1. BaIrNiSi2 in I-4m2, tetragonal, (1 0 0) surface, 8.0 Å slab: DFT-PBEsol surface formation energy 1.13 J/m^2
2. CaPdCuGa in R3m, rhombohedral: r2SCAN+SOC (remark: doubtful: it includes the strain energy of another functional's geometry) formation enthalpy -0.51 eV atom⁻¹
3. CsCu4S3 in P4/mmm, tetragonal: DFT (LDA) density of states within about 0.4 eV of the Fermi energy 0.497 states/eV per atom
4. CuNi3Al6 in Amm2: HISS V/N 12.7 Å³ per atom